Calculated properties

At the DFT-r2SCAN level, Nb18Ga11Bi in C2 shows a magnetization M of 0.00 μ_B/atom.
At the DFT-r2SCAN level, Hf24Ge7O60(CO4) in P-42m, #111 shows a ρ of 9.41 g/cm^3, an energy relative to competing phases of 38 meV atom⁻¹ and a cohesive energy Ec of 7.11 eV/atom.
According to r²SCAN+rVV10, ScRe2O6 in P2_1/c, #14 has an atomic volume of 11.1 Å³/atom.
According to r²SCAN+rVV10, RbBa2Ta3O10 in P4/mmm has an E_form of -3.21 eV/atom.
According to r²SCAN+rVV10, Mg2CdTeSe2 in Imm2, #44 has an E_form of -1.09 eV/atom.
At the DFT-r2SCAN level, Y2GaS in Cmcm, #63 shows an E_form of -1.54 eV/atom.
According to DFT-r2SCAN, TlMg8Sb7F40 in P1 (no spin) has a ρ of 4.38 g/cm^3 and a cohesive energy Ec of 4.21 eV/atom.
According to PET-MAD, the (301) surface of FePd8 in I4/mmm has a non-dissociative CH4 adsorption energy for structures optimised and evaluated with a machine-learning interatomic potential of -0.29 eV.
At the DFT-r2SCAN level, Pm3Al in P63/mmc shows a ρ of 6.66 g/cm^3, an energy relative to competing phases of -10 meV atom⁻¹ and a D(EF) of 0.92 per eV per atom.
At the DFT-r2SCAN level, cubic double perovskite Ba2MgOsO6 shows an incompressibility of 137 GPa.
According to DFT-r2SCAN, Nb2Fe3Ga in P6_3/mmc, #194 has an atomic volume of 13.9 Å³/atom.
According to DFT-r2SCAN, NaCH2ON5·2H2O in C2/c has an atomic volume of 9.8 Å³/atom.